Calculated properties

r2SCAN run on Ir2RuSc3Ge3 (#38) finished: DOS at EF with SOC = 0.35 per eV per atom